{"formula": "Ga₃Rh₃W₂VTi₃", "sg": "Imm2, No. 44", "xc": "HISS", "remark": "not the ground state", "calculated band gap [eV]": 0.0}